First-principles data

When the etch step (*O)2SiF2 + HCl(g) + NH3(g) → (*O)SiClF2 + *OH + NH3(g) (HCl breaking the Si-O back bond, with NH3 as the proton's relay; once the site has reacted with 1 HF) on OH-terminated amorphous SiO₂ (4.1 OH nm⁻²) (reacting Si: initial d(Si-F) = 1.57, 1.58 Å, d(Si-O) = 1.60, 1.61 Å, 1.61 Å bond broken, 1.45 nm² supercell) is calculated with r2SCAN+rVV10 (remark: a proton is already shared or passed in the adsorbed state; one patch of a glass that a learned potential made; one site of one small amorphous model; the surface is metastable, as it has a lower form), the ΔZPE for co-adsorption of both molecules prior to reaction is 0.27 eV.